Task: estimate the r2SCAN+rVV10 result for one CH4 molecule in normal-density amorphous SiO2 generated by bond switching (at one supercell's bottleneck, ringed by 7 Si and 7 O atoms and centred 2.22 Å from the nearest atom of the empty host, with a closest H–O contact of 2.11 Å) (remark: the glass is a bond-switching model).
Answer: hop length 5.6 Å, largest shift in position of a glass atom from before to after the hop 0.1 Å, single-jump Ea from the less stable side (coarser settings) 1.88 eV and Em of that single hop from its lower-energy site (coarser settings) 2.06 eV